DFT results

Formula; System; Theory; Remark; Result
atomic H on Ni2Si(100) (δ phase, axes b < a < c, Ni-terminated) precovered with 11.5 Si per square nanometre; slab area 1.05 × 10⁻¹⁴ cm² per cell; rev-vdW-DF2; "the surface itself rearranges; the layer rearranges into a higher form than its reference, and a lower one may exist"; d_min(H–Si), adsorbate H to surface Si 1.50 Å
SiH3CH3 adsorbed on Si-terminated tetragonal MoSi2(112) precovered with 4.0 PF3 per nm²; slab area 1.24 × 10⁻¹⁴ cm² per cell; rev-vdW-DF2; "the surface itself rearranges; the layer rearranges into a lower form than its reference; the layer has a lower arrangement that the search missed; the search may have missed a lower arrangement of the layer"; "d_min(H–Si), adsorbate H to surface Si 1.89 Å; d_C–H of the adsorbed species 1.10 Å; d_C–Si of the adsorbed species 1.86 Å; longest Si-H bond length in the adsorbate 1.56 Å"